PBE+D3(BJ) predicts that scandium(III) selenide (Sc2Se3) (R-3m, rhombohedral) has an enthalpy of formation of -1.67 eV/atom. DFT-LDA predicts that MoSSe (P-6m2, hexagonal) (uniaxially strained by -0.8% along [1-100]) has an energy relative to the unstrained structure of 0.763 meV atom⁻¹ and a uniaxial stress (tension positive) of -1.691 GPa. SCAN gives Sc2InAlN4 (R-3m) an electron effective mass m* of 0.54 m_0. DFT (PBE) predicts that InGaPAs (Pmm2, orthorhombic) ((001) plane strained biaxially by -0.75%) has a frequency of the lowest Γ-point optical mode (negative values denote imaginary frequencies) of 64.97 cm-1. DFT (PBEsol) gives NiCu2Al3 (P4/mmm) an enthalpy of formation of -0.37 eV/atom. DFT (r2SCAN) gives In5PS4Cl2 (Amm2, orthorhombic) a reciprocal of the direction-averaged inverse hole effective mass of 0.471 m_0. DFT (PBE) gives RbLiSr2Cl6 (P4/mmm, tetragonal) (at 3 GPa) an atomic volume of 32.5 Å³ per atom. MACE-MPA-0 (machine-learned potential) predicts that ScInAl2O6 (R3, rhombohedral) has a frequency of the lowest Γ-point optical mode (negative values denote imaginary frequencies) of 166.3 cm-1. DFT (r2SCAN) predicts that BiAl3O6 (R3, rhombohedral) has an elastic-constant Debye temperature T_D of 610.1 K. DFT-LDA gives TaCr5N6 (C2/m, monoclinic) a calculated band gap of 0.00 eV. DFT (PBEsol) predicts that Ruddlesden-Popper Sr2SnO4 (I4/mmm) (+0.8% biaxial strain in the (110) plane) has an electron effective mass m* of 0.35 m_0. DFT (PBEsol) gives GaBP2 (P3m1, trigonal) (under biaxial strain of +1.6% in the (0001) plane, other dimensions fixed) a frequency of the lowest Γ-point optical mode (negative values denote imaginary frequencies) of 117.1 cm-1. DFT (PBEsol) predicts that Ga4AsSb3 (Amm2) has a frequency of the lowest Γ-point optical mode (negative values denote imaginary frequencies) of 41.01 cm-1. DFT-LDA predicts that BaLi2Se2 (I4/mmm, tetragonal) has an elastic-constant Debye temperature T_D of 286.9 K. WC gives cubic strontium hafnate (Pm-3m, cubic) an electron effective mass m* of 0.47 m_0. DFT (r2SCAN) predicts that niobium mononitride (NbN) (P63mc, hexagonal) has an a of 3.176 angstrom, a unit-cell parameter c of 6.011 angstrom, a crystallographic density D_x of 6.762 g/cm³ and an average nearest-neighbor distance of 1.973 angstrom. In the lab, NbN (hexagonal) shows a density of 8.43 g/cm³.